Simulation summary

## Ag_5 cluster on clean Si-Co-Si-trilayer-terminated CoSi2(111), unreacted with the surface
RPBE results
remark: the same calculation in r2SCAN+rVV10 missed its lab check
energy of the non-flat (heaped or upright) geometry referenced to the flat-lying geometry: 0.01 eV

## Cu (space group Fm-3m, cubic), ordered alloy with Zr on 1 of 16 Cu sites, neutral Cu15Zr cell of symmetry Fmmm
r2SCAN meta-GGA results
remark: good to about 1 Å³
volume difference from the pure host crystal per zirconium atom: 11.7 Å³

## monoclinic ZrO2, space group P21/c, with Sr on 3.12% and W on 3.12% of cation sites, stress-free, one quasi-random Zr30SrWO64 cell
r2SCAN+rVV10 results
remark: not checked against measurements
energy relative to the polar o-phase (Pca2_1): -25.7 meV per formula unit

## EtOH adsorbed on AlN(0001), with OH on three in four of the top Al atoms and H2O on the rest, coverage 1.00 per nm², intact
HSE06-D3//r2SCAN+rVV10 results
remark: not checked against measurements; the slab has an unscreened polarization field; the surface is metastable, as it has a lower form
adsorption energy, negative when adsorption is favourable: -0.80 eV

## Ru(0001), with a full layer of H in fcc hollows, surface Ru atom (bonded to 2 H and 9 Ru; level with the adsorbate-free surface's top heavy atom) beside reacted Hf(OEt)4 (turned into C8H21HfO4 (with H from the slab, on Ru)), coverage 0.63 per nm²
r2SCAN on r2SCAN+rVV10 geometries results
remark: other products may be lower
Bader atomic charge q(Ru) in the electronic ground state: 0.16 e
Bader charge of Ru with the core hole (hole charge included): -0.14 e

## OH-terminated anatase TiO2(001) (4.7 terminal OH nm⁻²), S atom (bonded to H and C, and to Ti of the surface) of intact adsorbed MeSH, coverage 0.78 per nm²
HSE06 ΔSCF on r2SCAN+rVV10 geometries results
remark: not checked against measurements; the real surface's full reconstruction is left out
core-level S 2p3/2 binding-energy shift (relative to S bonded to H and C in gaseous MeSH): -0.16 eV

## HfZrO4 (space group Pc), Ta on Hf's site next to a vacancy of O, polar orthorhombic phase, Hf and Zr in alternate (001) planes, charge -2, spin 1/2, on the O site with 1 Hf and 2 Zr at a mean 2.11 Å, about C1 symmetry, nucleus: Zr with 6 O at 2.16 to 2.46 Å and 1 Ta at 2.83 Å, 2.83 Å from the atom with the most spin
HSE06 hybrid DFT results
remark: not checked against measurements
C_Q(⁹¹Zr): -47.5 MHz
asymmetry of the EFG tensor: 0.82

## product complex of the gas-phase protolysis Rh(cod)Cp + PH3 → Rh(PH2)(cod) + CpH, singlet; cod: 1,5-cyclooctadiene
ωB97X-D3(BJ) results
Rh-C bond length (bond that breaks during the reaction): 2.14 Å
MBO of the Rh–C bond that breaks in the reaction: 2.32
H-P bond length (bond that breaks during the reaction): 2.52 Å
MBO of the H–P bond that breaks in the reaction: 0.00
Rh-P bond distance (bond that forms during the reaction): 2.42 Å
Rh-P Mayer bond order (bond formed by the reaction): 0.85

## aqueous cleavage of the Si-O bond of SiH2(SiH3)-OH (a cluster model of silicon) by acid hydrolysis with H3O⁺, 3 further explicit waters, etchant at 1 mol/L, associative path
PBE0-D3(BJ)/SMD//B3LYP-D4 results
remark: this method missed its lab check; the change with temperature is unreliable; probably too high, as the hydronium must stay beside the bond
log10 of the pseudo-first-order Eyring rate constant per bond in s⁻¹ at 80 °C and 1 mol/L etchant: 4.3
log10 of the pseudo-first-order Eyring rate constant per bond in s⁻¹ at 160 °C and 1 mol/L etchant: 4.4

## vapor-phase ligand metathesis of InH2(CH3) with SiH4 giving InH3 and SiH3CH3
transition-state theory with Eckart tunneling on PW6B95-D3(BJ)//ωB97X-D3(BJ) results
remark: not checked against measurements
log10 of the bimolecular rate constant in cm³/(molecule·s) at 100 °C (high-pressure limit): -31.0
log10 of the bimolecular rate constant in cm³/(molecule·s) at 200 °C (high-pressure limit): -27.2
log10 of the bimolecular rate constant in cm³/(molecule·s) at 300 °C (high-pressure limit): -24.8
log10 of the bimolecular rate constant in cm³/(molecule·s) at 400 °C (high-pressure limit): -23.0

## amorphous form of HfOF2, reaction Hf(NMe2)2* + F* + Ga(NMe2)3(g) → Hf(NMe2)3* + GaF(NMe2)2(g) at a top Hf atom (originally bonded to 6 F), 1.39 nm² cell
HSE06-D3(BJ)//r2SCAN+rVV10 results
remark: not checked against measurements; one site of one small amorphous model
ligand uptake energy (negative = exothermic): 0.42 eV

## Mo (space group Im-3m, cubic), randomly placed Ni atoms on Mo sites, 3.0 per 100 lattice sites
DFT (PBEsol) results
density of states at the Fermi level: 0.64 states/(eV atom)